{"compound": "aqueous SiF₃-OSi(OH)₃ + H₃PO₄ reaction (Si–O cleavage, SiO₂ cluster model)", "system": "plus 4 explicit H2O, etchant conc. 1 M, proceeding associatively", "method": "LC-ωPBE-D3(BJ)/SMD//B3LYP-D4", "remark": "this method missed its lab check; in ωB97M-V/SMD it lies below a neighboring minimum, so is no barrier from that side", "G(TS4) − G(separated reactants) for H transfer at 25 °C [kJ mol⁻¹]": 27.3}
{"compound": "acetic acid-assisted hydrolysis of the Si-N bond of SiF₃-N(SiH₃)₂ (a cluster model of silicon nitride) in aqueous solution", "system": "plus 3 explicit H2O, etchant conc. 1 M, proceeding associatively", "method": "ωB97M-V/SMD//B3LYP-D4", "remark": "this method missed its lab check", "Gibbs free energy of the fourth transition state (Si-N bond cleavage) relative to the separated reactants at 25 °C [kJ mol⁻¹]": 9.2, "ΔG(separated reactants → product complex) at 25 °C [kJ mol⁻¹]": -13.9}